| crystal | space group | system | functional | result |
|---|---|---|---|---|
| MgV2O3 | P-3m1, no. 164 | temperature: 300, mass of: Mg, mass: 50.9 | Boltzmann equation in r²SCAN+U, with Mg's mass set to 50.9 | mean width of the phonons, as a share of their frequency, at 300 K by the Boltzmann equation in r2SCAN+U, with one element's mass changed 0.82 %; share of the lattice thermal conductivity that is tunnelling between modes at 300 K by the Boltzmann equation in r2SCAN+U, with one element's mass changed 0.80 %; share of the heat-carrying phonons' scattering that is by four-phonon collisions at 300 K by the Boltzmann equation in r2SCAN+U, with one element's mass changed 7.8 %; free path beyond which half of the heat is carried at 300 K by the Boltzmann equation in r2SCAN+U, with one element's mass changed 47.2 nm |
| NiGe(BO3)2 | R-3, no. 148 | temperature: 300, mass of: Ge, mass: 118.7 | Boltzmann equation in r²SCAN+U, with Ge's mass set to 118.7 | mean width of the phonons, as a share of their frequency, at 300 K by the Boltzmann equation in r2SCAN+U, with one element's mass changed 0.86 %; share of the lattice thermal conductivity that is tunnelling between modes at 300 K by the Boltzmann equation in r2SCAN+U, with one element's mass changed 1.11 %; share of the heat-carrying phonons' scattering that is by four-phonon collisions at 300 K by the Boltzmann equation in r2SCAN+U, with one element's mass changed 2.6 %; free path beyond which half of the heat is carried at 300 K by the Boltzmann equation in r2SCAN+U, with one element's mass changed 74.0 nm |
| TaMoO4 | I41md, no. 109 | temperature: 300, mass of: Ta, mass: 69.7 | Boltzmann equation in r²SCAN+U, with Ta's mass set to 69.7 | mean width of the phonons, as a share of their frequency, at 300 K by the Boltzmann equation in r2SCAN+U, with one element's mass changed 1.26 %; share of the lattice thermal conductivity that is tunnelling between modes at 300 K by the Boltzmann equation in r2SCAN+U, with one element's mass changed 2.59 %; share of the heat-carrying phonons' scattering that is by four-phonon collisions at 300 K by the Boltzmann equation in r2SCAN+U, with one element's mass changed 3.9 %; free path beyond which half of the heat is carried at 300 K by the Boltzmann equation in r2SCAN+U, with one element's mass changed 68.3 nm |
| MoO(OH) | Pmn21, no. 31 | temperature: 300, mass of: H, mass: 16.0 | Boltzmann equation in r²SCAN+U, with H's mass set to 16 | mean width of the phonons, as a share of their frequency, at 300 K by the Boltzmann equation in r2SCAN+U, with one element's mass changed 1.03 %; share of the lattice thermal conductivity that is tunnelling between modes at 300 K by the Boltzmann equation in r2SCAN+U, with one element's mass changed 0.66 %; share of the heat-carrying phonons' scattering that is by four-phonon collisions at 300 K by the Boltzmann equation in r2SCAN+U, with one element's mass changed 5.4 %; free path beyond which half of the heat is carried at 300 K by the Boltzmann equation in r2SCAN+U, with one element's mass changed 65.9 nm |
| MgNiO2 | R-3m, no. 166 | temperature: 300, grain: 20, mass of: Mg, mass: 58.7 | Boltzmann equation in r²SCAN+U, with Mg's mass set to 58.7 | mean width of the phonons, as a share of their frequency, at 300 K by the Boltzmann equation in r2SCAN+U, with one element's mass changed 1.66 %; share of the lattice thermal conductivity that is tunnelling between modes at 300 K by the Boltzmann equation in r2SCAN+U, with one element's mass changed 0.99 %; share of the heat-carrying phonons' scattering that is by four-phonon collisions at 300 K by the Boltzmann equation in r2SCAN+U, with one element's mass changed 5.6 %; free path beyond which half of the heat is carried at 300 K by the Boltzmann equation in r2SCAN+U, with one element's mass changed 76.5 nm |
| CsTlNi2Cr3O12 | P213, no. 198 | temperature: 300, mass of: Tl, mass: 39.0 | Boltzmann equation in r²SCAN+U, with Tl's mass set to 39 | mean width of the phonons, as a share of their frequency, at 300 K by the Boltzmann equation in r2SCAN+U, with one element's mass changed 8.35 % |
| Fe2Ga2As2O9 | Pbam, no. 55 | temperature: 300, mass of: Ga, mass: 27.0 | Boltzmann equation in r²SCAN+U, with Ga's mass set to 27 | mean width of the phonons, as a share of their frequency, at 300 K by the Boltzmann equation in r2SCAN+U, with one element's mass changed 1.80 %; share of the lattice thermal conductivity that is tunnelling between modes at 300 K by the Boltzmann equation in r2SCAN+U, with one element's mass changed 8.00 %; share of the heat-carrying phonons' scattering that is by four-phonon collisions at 300 K by the Boltzmann equation in r2SCAN+U, with one element's mass changed 9.0 %; free path beyond which half of the heat is carried at 300 K by the Boltzmann equation in r2SCAN+U, with one element's mass changed 50.7 nm |
| CuBeO2 | P42/mmc, no. 131 | temperature: 300, mass of: Be, mass: 27.0 | Boltzmann equation in r²SCAN+U, with Be's mass set to 27 | mean width of the phonons, as a share of their frequency, at 300 K by the Boltzmann equation in r2SCAN+U, with one element's mass changed 0.57 %; share of the lattice thermal conductivity that is tunnelling between modes at 300 K by the Boltzmann equation in r2SCAN+U, with one element's mass changed 0.59 %; share of the heat-carrying phonons' scattering that is by four-phonon collisions at 300 K by the Boltzmann equation in r2SCAN+U, with one element's mass changed 3.9 %; free path beyond which half of the heat is carried at 300 K by the Boltzmann equation in r2SCAN+U, with one element's mass changed 76.6 nm |
| Cd2NiMnO4 | P2/c, no. 13 | temperature: 300, mass of: Mn, mass: 207.0 | Boltzmann equation in r²SCAN+U, with Mn's mass set to 207 | mean width of the phonons, as a share of their frequency, at 300 K by the Boltzmann equation in r2SCAN+U, with one element's mass changed 4.46 %; share of the heat-carrying phonons' scattering that is by four-phonon collisions at 300 K by the Boltzmann equation in r2SCAN+U, with one element's mass changed 7.6 %; free path beyond which half of the heat is carried at 300 K by the Boltzmann equation in r2SCAN+U, with one element's mass changed 52.6 nm |
| Mg3VO4 | Pm-3m, no. 221 | temperature: 300, mass of: V, mass: 24.3 | Boltzmann equation in r²SCAN+U, with V's mass set to 24.3 | mean width of the phonons, as a share of their frequency, at 300 K by the Boltzmann equation in r2SCAN+U, with one element's mass changed 0.60 %; share of the lattice thermal conductivity that is tunnelling between modes at 300 K by the Boltzmann equation in r2SCAN+U, with one element's mass changed 1.23 %; share of the heat-carrying phonons' scattering that is by four-phonon collisions at 300 K by the Boltzmann equation in r2SCAN+U, with one element's mass changed 9.7 %; free path beyond which half of the heat is carried at 300 K by the Boltzmann equation in r2SCAN+U, with one element's mass changed 76.1 nm |
| CdNiPtO4 | P4122, no. 91 | temperature: 300, grain: 50, mass of: Pt, mass: 58.7 | Boltzmann equation in r²SCAN+U, with Pt's mass set to 58.7 | mean width of the phonons, as a share of their frequency, at 300 K by the Boltzmann equation in r2SCAN+U, with one element's mass changed 1.07 %; share of the lattice thermal conductivity that is tunnelling between modes at 300 K by the Boltzmann equation in r2SCAN+U, with one element's mass changed 2.48 %; share of the heat-carrying phonons' scattering that is by four-phonon collisions at 300 K by the Boltzmann equation in r2SCAN+U, with one element's mass changed 3.9 %; free path beyond which half of the heat is carried at 300 K by the Boltzmann equation in r2SCAN+U, with one element's mass changed 145.2 nm |
| NiPd(BO3)2 | R-3 | temperature: 300, mass of: Pd, mass: 144.0 | Boltzmann equation in r²SCAN+U, with Pd's mass set to 144 | mean width of the phonons, as a share of their frequency, at 300 K by the Boltzmann equation in r2SCAN+U, with one element's mass changed 0.78 %; share of the lattice thermal conductivity that is tunnelling between modes at 300 K by the Boltzmann equation in r2SCAN+U, with one element's mass changed 0.71 %; share of the heat-carrying phonons' scattering that is by four-phonon collisions at 300 K by the Boltzmann equation in r2SCAN+U, with one element's mass changed 3.3 %; free path beyond which half of the heat is carried at 300 K by the Boltzmann equation in r2SCAN+U, with one element's mass changed 97.5 nm |